First-principles data

At the rev-vdW-DF2//r²SCAN+rVV10 level, the reaction Mo(C6H6)2 → Mo(C6H6)* + C6H6* on bare Cu(111) slab (0.88 nm² periodic slab model) (remark: r2SCAN+rVV10 missed its lab check on barriers; a lower path may exist; a structure isn't fully relaxed; crowded by its periodic images) shows a transition-state energy relative to the separated reactants of 0.92 eV.
At the transition-state theory on r²SCAN+rVV10 level, the reaction C7H18NO2Si* → C3H8N* + C4H10O2Si* at a full inhibitor layer of (3-aminopropyl)triethoxysilane (bound by APTES → SiC7H18NO2* + C2H5O*; 1.3 per nm²) on bare W(110) (1.48 nm² cell) (remark: this method missed its lab check on layers' densities and losses; the products may lie far above their lowest places; with estimated vibrations) shows a log10(k_−1/s⁻¹) for the reverse step at 250 °C of 6.4.